Simulation summary

At the TASK level, a single oxygen vacancy near the interface between (100)-oriented orthorhombic Hf0.5Zr0.5O2 and the amorphous SiO2 beneath it (5.7 Å from interface 1 in a-SiO2, coordinated by 2 Si) (remark: one site in one model; includes a wider rearrangement of the stack; not converged with the cell's size; the same calculation in HSE06 missed its lab check) shows a trap level E_t(+2/0) referenced to E_V of orthorhombic Hf0.5Zr0.5O2 of 3.11 eV.